Calculated properties

When the tetragonal Tb<sub>2</sub>MgGe<sub>2</sub>(211) surface (space group P4/mbm, No. 127) is calculated with r2SCAN, the surface energy is 1.3 J/m^2.

When the hexagonal Ti<sub>5</sub>Si<sub>3</sub>B(0001) surface (space group P6<sub>3</sub>/mcm, No. 193) is calculated with r2SCAN, the surface energy is 2.3 J/m^2.

We ran r2SCAN+rVV10 on tetragonal MgZrIn<sub>2</sub> (space group I4/mmm, No. 139) and found that its density is 6.58 g/cm^3, its decomposition energy (negative if stable) is 99 meV/atom, its E<sub>coh</sub> is 3.56 eV per atom and its N(E<sub>F</sub>) is 0.48 per eV per atom.

When the hexagonal Rh<sub>2</sub>Ge<sub>3</sub>(20-21) surface (space group P6<sub>3</sub>/mmc, No. 194) is calculated with r2SCAN, the electron work function is 4.6 eV.